- Ga3ScO6 (space group R-3), R-3 order with 50% unlike pairs: r²SCAN+D3(BJ) (remark: doubtful) hole conductivity effective mass (directional harmonic mean) 2.014 m_0
- K2SbNbO6 (space group No. 25), -1% equibiaxial strain in (100): r2SCAN hole conductivity effective mass (directional harmonic mean) 1.207 m_0